First-principles data

orthorhombic Al₄P₃As (Amm2), Al-site Sn (next to 1 As and 3 P), 1 in every 16 substituted / DFT (LDA) / substitution energy: 1.83 eV
pyrite-type RuO₂, neutral interstitial N atom, 24-atom supercell / DFT-PBE / N(E) within ~0.4 eV of EF: 0.491 states/eV per atom
TiOBr (Pmmn) / SevenNet-l3i5 (machine-learned potential) (remark: doubtful: it includes the strain energy of another functional's geometry) / ΔHf: -2.18 eV/atom
hexagonal NiFe(11-20) surface (P-6m2), 7.4-Å-thick slab / RPBE (remark: doubtful: it includes the strain energy of another functional's geometry) / surface energy γ: 2.16 J m⁻²